Computed values

With RPBE at r2SCAN's lattice, we obtain for a pair made of aluminum at a substitutional site and carbon at a substitutional site in diamond cubic Si (charge -1, C3v symmetry) an average distance between the defect C and its 3 neighbouring Si atoms in a supercell of 64 lattice sites sampled at a single k-point of 1.984 angstrom and a length of the Al–C bond at the defect center in a supercell of 64 lattice sites with single-k-point sampling of 2.096 angstrom.